DFT results

At the r²SCAN+D3(BJ) level, PtZr₃S₄Se₄ in P3m1 shows an electron band mass of 0.55 m_e.
At the r²SCAN level, WScBaNaO₆ in F4̄3m (remark: doubtful) shows an electron band mass of 0.64 m_e.